Computed values

Si diffusion along the Σ11 [1-10] symmetric tilt boundary with a (332) boundary plane in fcc Al / DFT-PBEsol (remark: the same calculation in r2SCAN missed its lab check) / energy barrier for migration along [1-10] of the pair formed by Si on an Al site and an Al vacancy: 0.59 eV / energy barrier for migration along [11-3] of the pair formed by Si on an Al site and an Al vacancy: 0.76 eV / migration activation energy Em of interstitial(cy) Si parallel to [1-10]: 0.46 eV / migration activation energy Em of interstitial(cy) Si parallel to [11-3]: 1.16 eV